| formula | symmetry | system | functional | remark | result |
|---|---|---|---|---|---|
| SnHgS2 | P-3m1 | (11-20) face, 5.4 Å film | r2SCAN | - | electron affinity χ 4.48 eV |
| YLuSc2O6 | R3 | neutral missing lutetium atom, 40-atom cell, from the pure elements | MS-PBEl | doubtful: it includes the strain energy of another functional's geometry | defect formation enthalpy ΔH_f 12.50 eV |
| CaGe2O5 | Pbam | nickel replacing germanium (6-fold site), 1 in 8 | r2SCAN | - | energy of substitution 2.89 eV |
| La4InGa3 | R-3m | (11-20) surface, 5.3 Å film | PBEsol | doubtful: the cells may differ in a second way, such as a distortion that only some of them made, so their differences needn't come from the stated change | γ_surf 0.89 J/m2 |